- c-diindium trioxide, calcium substitutional on indium (CaIn), In site type: 6 × O at mean 2.18 Å, spin polarization 2 μB at q = +1 and 1 μB at q = 0: DD-r2SCAN (remark: the same atoms are lower as another defect; the host itself traps this carrier about as well) E(0/+1) - E<sub>VBM</sub> 0.86 eV, E<sub>CBM</sub> - E(0/+1) 2.66 eV
- hexagonal lanthanum sesquioxide, beryllium substitutional on lanthanum (BeLa): r2SCAN with HSE06 band edges (remark: r2SCAN misplaces the host's 4f levels; the host's gap may be too narrow; the carriers probably lie mostly on the host's atoms; this method missed its lab check) E(+1/+2) - E<sub>VBM</sub> 0.86 eV, E<sub>CBM</sub> - E(+1/+2) 4.43 eV, E(−1/+1) - E<sub>VBM</sub> 1.30 eV, E<sub>CBM</sub> - E(−1/+1) 3.98 eV
- cubic dysprosium sesquioxide, strontium substitutional on dysprosium (SrDy), 8a site, CN = 6 (O), d<sub>avg</sub> = 2.28 Å: HSE06 hybrid DFT (remark: the host's gap may be too narrow; not checked against measurements; 4f levels left out) E(−1/+1) - E<sub>VBM</sub> 0.77 eV, E<sub>CBM</sub> - E(−1/+1) 4.69 eV
- rutile tin(IV) oxide, aluminum substitutional on tin (AlSn): HSE06 hybrid DFT (remark: not converged with the cell's size; the carriers may be the host's own; a charge may not be stable; the host's gap may be too narrow; not checked against measurements) E(0/+3) - E<sub>VBM</sub> 0.67 eV, E<sub>CBM</sub> - E(0/+3) 2.19 eV
- monoclinic zirconium(IV) oxide, hydrogen-tantalum pair (H<sub>i</sub>–Ta<sub>Zr</sub>), energetically preferred configuration in each charge state: HSE06 hybrid DFT (remark: the pair may not be bound; not checked against measurements) E(0/+2) - E<sub>VBM</sub> 3.74 eV, d(E<sub>T</sub> − E<sub>V</sub>)/dp, +2/0 level -1 meV/GPa, pressure dependence of the (+2/0) level depth below E<sub>C</sub>, d(E<sub>C</sub> − E<sub>T</sub>)/dP -2 meV/GPa
- 4H-carborundum, phosphorus-magnesium pair (PSi–MgSi), energetically preferred configuration in each charge state: r2SCAN meta-GGA (remark: not checked against measurements) E(0/+1) - E<sub>VBM</sub> 0.10 eV, d(E<sub>T</sub> − E<sub>V</sub>)/dp, +1/0 level 0 meV/GPa, pressure dependence of the (+1/0) level depth below E<sub>C</sub>, d(E<sub>C</sub> − E<sub>T</sub>)/dP 2 meV/GPa
- diamond cubic Si (space group Fd-3m), Ga on Si's site next to interstitial Ni, net spin 1 μB at charge 0 and 0 μB at charge -1: r2SCAN meta-GGA (remark: this method missed its lab check) E(−1/0) - E<sub>VBM</sub> 0.37 eV, E<sub>CBM</sub> - E(−1/0) 0.41 eV
- rutile (titanium(IV) oxide), iron substitutional on titanium (FeTi), net spin moment: 3 μB for charge +1, 4 μB for charge 0: DD-r2SCAN (remark: one charge is never the lowest (negative U); the spin is unsure; depends on the cell's size; the host itself traps this carrier about as well) E(0/+1) - E<sub>VBM</sub> 0.50 eV, E<sub>CBM</sub> - E(0/+1) 2.98 eV
- monoclinic hafnium(IV) oxide (space group P2<sub>1</sub>/c), tantalum-nitrogen pair (TaHf–NO), O site type: 3 × Hf at mean 2.08 Å, spin polarization 0 μB at q = +2 and 1 μB at q = +1: HSE06 hybrid DFT (remark: one charge is never the lowest (negative U)) E(+1/+2) - E<sub>VBM</sub> 1.50 eV, E<sub>CBM</sub> - E(+1/+2) 4.22 eV
- Al<sub>4</sub>Sb<sub>3</sub>As (space group P-43m), hydrogen substitutional on arsenic (HAs), chemically ordered alloy: r2SCAN+rVV10 with HSE06 band edges (remark: spin-orbit coupling matters here, and is left out) E(0/+2) - E<sub>VBM</sub> 0.50 eV, E<sub>CBM</sub> - E(0/+2) 0.92 eV
- galena (lead monosulfide), silicon substitutional on sulfur (SiS): DD-RSH-CAM (remark: spin-orbit coupling matters here, and is left out; this method missed its lab check) E(−2/−1) - E<sub>VBM</sub> 0.05 eV, E<sub>CBM</sub> - E(−2/−1) 0.54 eV
- an extra Sr atom in hydrogenated amorphous silicon carbide (SiC:H) with 42% H, mean over cells' lowest sites: PBEsol on r2SCAN geometries (remark: not checked against measurements; the glass is a bond-switching model; a charge between them is left out, as it didn't stay on the guest) E(0/+2) - E<sub>VBM</sub> 0.92 eV
- Bi<sub>3</sub>SbTe<sub>6</sub> (space group R-3m), chromium in an interstitial position (Cr<sub>i</sub>), chemically ordered alloy: r2SCAN+rVV10 with HSE06 band edges (remark: a lower state may be missing; spin-orbit coupling matters here, and is left out; less sure for a partly filled d or f shell; a charge may not be stable; this method missed its lab check) E(+2/+3) - E<sub>VBM</sub> 0.06 eV, E<sub>CBM</sub> - E(+2/+3) 0.64 eV, E(+1/+2) - E<sub>VBM</sub> 0.29 eV, E<sub>CBM</sub> - E(+1/+2) 0.41 eV
- bromellite (beryllium monoxide), hydrogen in an interstitial position (H<sub>i</sub>), net spin moment: 1 μB for charge 0, 0 μB for charge -1: HSE06 hybrid DFT (remark: one charge is never the lowest (negative U)) E(−1/0) - E<sub>VBM</sub> 4.76 eV, E<sub>CBM</sub> - E(−1/0) 4.80 eV
- β-Ga2O3 (space group C2/m), S on O's site next to a vacancy of O, on the O site with 3 Ga neighbours at a mean 1.91 Å and the O site with 3 Ga neighbours at a mean 1.91 Å, net spin 1 μB at charge +1 and 0 μB at charge 0, in a metastable form at charge 0: HSE06 hybrid DFT (remark: one charge is never the lowest (negative U)) E(0/+1) - E<sub>VBM</sub> 2.96 eV, E<sub>CBM</sub> - E(0/+1) 1.25 eV
- an adatom of O on free-standing monolayer SnO: rev-vdW-DF2 (remark: the adatom has sunk in, nearly as a split interstitial; one charge is never the lowest in HSE06 (negative U); such values missed their lab check) E(−1/0) - E<sub>VBM</sub> 2.21 eV, E<sub>CBM</sub> - E(−1/0) 0.83 eV, (0/-1) charge transition level relative to the vacuum level -3.37 eV
- beta-trisilicon tetranitride, carbon-carbon pair (CSi–CSi), total magnetic moment 1 μB for q = +1 and 0 μB for q = 0, metastable configuration at q = 0: DD-r2SCAN (remark: the pair isn't bound at some charges) E(0/+1) - E<sub>VBM</sub> 2.06 eV, E<sub>CBM</sub> - E(0/+1) 4.89 eV
- Aurivillius-phase SrBi2Ta2O9 (space group Cmc21), interstitial Mg: DD-RSH-CAM (remark: a lower state may be missing; this method missed its lab check) E(0/+2) - E<sub>VBM</sub> 4.02 eV, E<sub>CBM</sub> - E(0/+2) 0.42 eV
- diamond-cubic germanium, fluorine-sulfur pair (F<sub>i</sub>–S<sub>Ge</sub>), energetically preferred configuration in each charge state: HSE06 hybrid DFT E(−1/+1) - E<sub>VBM</sub> 0.72 eV, d(E<sub>T</sub> − E<sub>V</sub>)/dp, +1/-1 level -1 meV/GPa, pressure dependence of the (+1/-1) level depth below E<sub>C</sub>, d(E<sub>C</sub> − E<sub>T</sub>)/dP 53 meV/GPa
- Zn<sub>3</sub>MgSe<sub>4</sub> (space group P-43m), gold in an interstitial position (Au<sub>i</sub>), chemically ordered alloy: G0W0@r2SCAN + r2SCAN relaxation energies (remark: a lower state may be missing; spin-orbit coupling matters here, and is left out; less sure for a partly filled d or f shell; the host's gap may be too narrow; not converged with the cell's size; not checked against measurements) E(−1/+1) - E<sub>VBM</sub> 2.72 eV
- α-quartz silicon(IV) oxide (space group P3<sub>2</sub>21), vacancy-zirconium pair (VSi–ZrSi), total magnetic moment 0 μB for q = -2 and 1 μB for q = -3, metastable configuration at q = -2: HISS (remark: it has rearranged away from the named sites; the same atoms are lower as another defect; one charge is never the lowest (negative U); an unsure charge correction; this method missed its lab check) E(−3/−2) - E<sub>VBM</sub> 5.49 eV, E<sub>CBM</sub> - E(−3/−2) 3.48 eV
- CaF<sub>2</sub> (calcium difluoride) (space group Fm-3m), selenium substitutional on fluorine (SeF): G0W0@r2SCAN + r2SCAN relaxation energies (remark: the host's gap may be too narrow; not converged with the cell's size; not checked against measurements) E(0/+1) - E<sub>VBM</sub> 5.43 eV, E(−1/0) - E<sub>VBM</sub> 6.65 eV
- CuAu-ordered AlGaAs<sub>2</sub> (space group P-4m2), iron substitutional on aluminum (FeAl), chemically ordered alloy: r2SCAN with HSE06 band edges (remark: less sure for a partly filled d or f shell; this method missed its lab check) E(−1/0) - E<sub>VBM</sub> 0.91 eV, E<sub>CBM</sub> - E(−1/0) 0.93 eV
- Zn<sub>7</sub>MgSe<sub>8</sub> (space group F-43m), lead substitutional on magnesium (PbMg), chemically ordered alloy: G0W0@r2SCAN + r2SCAN relaxation energies (remark: spin-orbit coupling matters here, and is left out; the host's gap may be too narrow; not converged with the cell's size; not checked against measurements) E(+1/+2) - E<sub>VBM</sub> 0.71 eV, E(0/+1) - E<sub>VBM</sub> 1.32 eV